Simulation summary

With r2SCAN+rVV10, we obtain for In7SnBi5 in Cm a ρ × λ (worst axis) of 28.6 ×10⁻¹⁶ Ω m².
With DFT-r2SCAN, we obtain for CaFeNb2N4 in Cmcm a total magnetic moment per atom of 0.00 μB/atom.
With DFT-r2SCAN, we obtain for ScNiAuZn in F-43m a Fermi-level density of states of 0.50 per eV per atom.
Calculations on FrV2SbO8 in P-3 with DFT-r2SCAN yield a volume per atom of 18.0 Å³ per atom.
With r2SCAN+rVV10, we obtain for Hg2ReO5 in P-1 a theoretical band gap of 1.68 eV.
With r2SCAN+rVV10, we obtain for Tl2Hg3S4 in C2/c an electron DOS effective mass of 0.34 m₀, a CB effective density of states at 300 K of 5.1e+18 per cm³, an energy separation to the next conduction band of 0.55 eV, an effective mass (holes) of 1.0 m₀, a m*_DOS,h of 3.7 m₀ and a Nv at 300 K of 1.8e+20 per cm³.
With DFT-r2SCAN, we obtain for Pd12Cu3In in P4/mmm (remark: metallic, and in good metals electrons carry most of the heat) a bulk/shear modulus ratio of 3.81, a longitudinal sound velocity vL of 4.57 km/s, a speed of sound (transverse waves) of 2.02 km/s, a mean acoustic wave velocity of 2.27 km/s, a Debye temperature θD of 277 K and a lower limit of lattice thermal conductivity of 0.80 W m⁻¹ K⁻¹.
With r2SCAN+rVV10, we obtain for SnGeS2 in Pmc21 an in-plane electron effective mass of 0.45 m₀, an electron DOS effective mass of 0.68 m₀, a CB effective density of states at 300 K of 1.4e+19 per cm³, an energy separation to the next conduction band of 0.30 eV, an effective mass (holes) of 0.54 m₀ and a hole eff. mass (in-plane) of 0.43 m₀.
With r2SCAN+U, we obtain for Cu3PtO6 in P1 a largest sphere-integrated spin magnetic moment of 0.90 μ_B.
Calculations on BaLa3Mn4O12 in Im-3m with r2SCAN+U yield a barium 5d density of states at the Fermi energy per eV per barium atom of 0.002, a lanthanum 5d density of states at the Fermi energy per eV per lanthanum atom of 0.002, a lanthanum 4f density of states at the Fermi energy per eV per lanthanum atom of 0.001, a manganese 3d density of states at the Fermi energy per eV per manganese atom of 0.21 and an oxygen 2p density of states at the Fermi energy per eV per oxygen atom of 0.052.
Calculations on TiPdAg in I4mm with DFT-r2SCAN yield a plasma energy of 3.67 eV, a root-mean-square Fermi velocity of 4.03 ×10⁵ m/s, a figure of merit ρ0λ of 15.8 ×10⁻¹⁶ Ω m², a minimum plasma frequency of 3.28 eV, a maximum Drude plasma frequency of 3.85 eV and a ρλ product along the best axis of 14.9 ×10⁻¹⁶ Ω m².
With DFT-r2SCAN, we obtain for YScS2 in R-3m a volume per atom of 19.4 Å³ per atom.